First-principles data

| crystal | system | theory | F-C separation at the saddle point (bond broken in the reaction) [angstrom] | lower bound on ν‡, the imaginary frequency at the saddle point [cm⁻¹] |
|---|---|---|---|---|
| clean (110) surface of tantalum | etch step CF4(g) → CF (on 3 Ta) + 3 F (each on 3 Ta) (CF4 breaking its C-F bond), 1.23 nm² cell | r2SCAN+rVV10 | 1.78 | 604 |